At the r2SCAN meta-GGA level, an added Cl atom in Al3Hf (space group I4/mmm) (having taken the site of one Al, which it pushed off, D022 structure) shows a relaxation volume (256-site supercell) of 18.8 Å³ and a distance from the defect atom to the nearest Hf atom of 2.63 Å.